Simulation summary

r²SCAN+U+rVV10 run on chalcophanite (ZnMn3O7·3H2O) finished: Curie temperature = 20 K, magnetic ordering temperature in the mean-field approximation = 89 K, Weiss constant θ = 89 K, bandwidth of the spin-wave dispersion = 26 meV
r²SCAN run on NiPtO2 in R-3m, #166 finished: Curie temperature = 408 K, magnetic ordering temperature in the mean-field approximation = 492 K, Weiss constant θ = 492 K, bandwidth of the spin-wave dispersion = 330 meV
r²SCAN+U run on Na2CoGeO4 in Pc, #7 finished: Curie temperature = 1.2 K, magnetic ordering temperature in the mean-field approximation = 2.2 K, Weiss constant θ = 2.2 K, bandwidth of the spin-wave dispersion = 0.93 meV, magnon stiffness = 0.58 meV Å², exchange stiffness = 0.01 pJ/m
r²SCAN+U+rVV10 run on TlMnVCl6 in C2, #5 finished: Curie temperature = 8.0 K, magnetic ordering temperature in the mean-field approximation = 23 K, Weiss constant θ = 15 K, bandwidth of the spin-wave dispersion = 8.4 meV
r²SCAN+U run on BaMn2TiSi2O10 in P21/m finished: Curie temperature = 187 K, magnetic ordering temperature in the mean-field approximation = 434 K, Weiss constant θ = 433 K, bandwidth of the spin-wave dispersion = 107 meV
r²SCAN run on Co2ZnGa2 in P4/mbm finished: Curie temperature = 311 K, magnetic ordering temperature in the mean-field approximation = 419 K, Weiss constant θ = 419 K, bandwidth of the spin-wave dispersion = 469 meV
r²SCAN+U run on V3O5F in Amm2 finished: Curie temperature = 141 K, magnetic ordering temperature in the mean-field approximation = 232 K, Weiss constant θ = 190 K, bandwidth of the spin-wave dispersion = 180 meV, magnon stiffness = 104 meV Å², exchange stiffness = 1.8 pJ/m
r²SCAN+U run on NaMnVCl6 in P-31c, #163 finished: Curie temperature = 10 K, magnetic ordering temperature in the mean-field approximation = 20 K, Weiss constant θ = 14 K, bandwidth of the spin-wave dispersion = 7.4 meV, magnon stiffness = 5.4 meV Å², exchange stiffness = 0.07 pJ/m